crystal  space group  method  softest optical mode frequency at q = 0 (negative if unstable) [cm-1]
Rb₂TaNbO₆  #225  GGA-PBE  -220.6